| crystal | space group | theory | result |
|---|---|---|---|
| monoclinic ZnCdSiF<sub>8</sub> | Cm, monoclinic | DFT-r2SCAN | Zn–neighbour distance averaged over the 6 closest atoms 2.116 Å; Cd–neighbour distance averaged over the 6 closest atoms 2.257 Å |
| monoclinic Ni<sub>3</sub>Al<sub>2</sub>ZnGa | C2/m, monoclinic | DFT-r2SCAN | Zn–neighbour distance averaged over the 6 closest atoms 2.462 Å; Al–neighbour distance averaged over the 6 closest atoms 2.457 Å |
| β-Zn2V2O7 | C2/m | DFT-PBEsol | Zn–neighbour distance averaged over the 6 closest atoms 2.113 Å |